DFT results

The reaction AlCl* + 2 F* → Al vacancy + AlF2Cl(g) at a top Al atom (originally bonded to 3 O and 3 F) on fluorinated α-Al2O3(0001) with 15.3 F/nm² (1.37 nm² surface cell) was studied in ωB97M-V//r²SCAN+rVV10 (remark: not checked against measurements), where its energy change on desorption of the etch product equals 3.81 eV.
The reaction Al(Me2amd)* + 2 F* → AlF2(Me2amd)(g) (Me2amd = N,N'-dimethylacetamidinate) at the added Al atom (originally bonded to 5 F) on α-AlF3(01-12) with a single AlF3 ad-unit (1.92 nm² surface cell) was studied in r²SCAN+rVV10 (remark: not checked against measurements; a state may be metastable), where its energy change on desorption of the etch product equals 3.08 eV.
Within rev-vdW-DF2//r²SCAN+rVV10, the reaction Hf(acac)4* → Hf vacancy + Hf(acac)4(g) at a top Hf atom (originally bonded to 5 F and 1 O) on am-HfO2 with 6.7 F per nm² of surface (1.19 nm² surface cell) (remark: not checked against measurements; a state may be metastable; crowded by its periodic images; one patch of a glass that a learned potential made; the surface is metastable, as it has a lower form) is found to have an energy change on desorption of the etch product of 3.64 eV.
Within RPBE//r²SCAN+rVV10, the reaction Zr(C2H5)2* + 2 F* → ZrF2(C2H5)2(g) at the added Zr atom (originally bonded to 6 F) on β-ZrF4(100) with one added ZrF4 unit (1.54 nm² surface cell) (remark: not checked against measurements) is found to have an energy change on desorption of the etch product of -0.06 eV.
The reaction Zr(py)* + 4 F* → ZrF4(py)(g) (py = pyridine) at the added Zr atom (originally bonded to 6 F) on β-ZrF4(100) with one added ZrF4 unit (1.54 nm² surface cell) was studied in rev-vdW-DF2//r²SCAN+rVV10 (remark: not checked against measurements), where its energy change on desorption of the etch product equals 1.98 eV.
Within r²SCAN+rVV10, the reaction Ga(acac)* + 2 F* → Ga vacancy + GaF2(acac)(g) at a top Ga atom (originally bonded to 5 F) on amorphous GaF3 model (1.39 nm² surface cell) (remark: not checked against measurements; one site of one small amorphous model) is found to have an energy change on desorption of the etch product of 2.99 eV.
Within HSE06-D3(BJ)//r²SCAN+rVV10, the reaction Zn(hfac)* + F* → Zn vacancy + ZnF(hfac)(g) at a top Zn atom (originally bonded to 4 F and 1 O) on fluorinated wurtzite ZnO(10-10), with 11.9 F per nm² (1.34 nm² cell) (remark: not checked against measurements; the surface is metastable, as it has a lower form) is found to have an energy change on desorption of the etch product of 2.19 eV.
Within RPBE//r²SCAN+rVV10, the reaction Hf(py)2* + 4 F* → Hf vacancy + HfF4(py)2(g) (py = pyridine) at a top Hf atom (originally bonded to 6 F) on amorphous HfF4 model (1.39 nm² surface cell) (remark: not checked against measurements; a state may be metastable; one site of one small amorphous model) is found to have an energy change on desorption of the etch product of 0.08 eV.
The reaction GaCl2* + F* → Ga vacancy + GaFCl2(g) at a top Ga atom (originally bonded to 3 F and 2 O) on fluorinated β-phase Ga2O3(010) with 11.6 F per square nanometre (1.37 nm² surface cell) was studied in RPBE//r²SCAN+rVV10 (remark: not checked against measurements; a state may be metastable; the surface is metastable, as it has a lower form), where its energy change on desorption of the etch product equals 1.58 eV.
Within r²SCAN+rVV10, the reaction La(CH3CN)* + 3 F* → La vacancy + LaF3(CH3CN)(g) at a top La atom (originally bonded to 9 F) on LaF3(0001) surface (1.33 nm² surface cell) (remark: not checked against measurements) is found to have an energy change on desorption of the etch product of 6.09 eV.